First-principles data

crystal  space group  system  functional  remark  ⁶⁷Zn quadrupolar coupling constant C$_{Q}$ [MHz]  net spin within the atom's Voronoi cell [electrons]
InGaZnO$_{4}$  P2/m  $\mathrm{V_{In}}$–$\mathrm{N_{O}}$, Ga and Zn ordered in rows, charge 0, spin 1, on the In site with 6 O at a mean 2.19 Å and the O site with 1 Ga and 3 In at a mean 2.15 Å, about C1 symmetry, nucleus: Zn with 4 O at 1.94 to 2.19 Å and 1 N at 2.13 Å, 2.13 Å from the atom with the most spin  PBEsol on HSE06 geometries  -  11.9  0.065
wurtzite ZnO  P6$_{3}$mc  point defect $\mathrm{Sb_{Zn}}$, charge +2, spin 1/2, about C3v symmetry, nucleus: Zn with 4 O at 1.93 to 2.09 Å, 3.35 Å from the atom with the most spin, mean of 3 alike  PBEsol on HSE06 geometries  this charge is never the stable one  22.4  0.004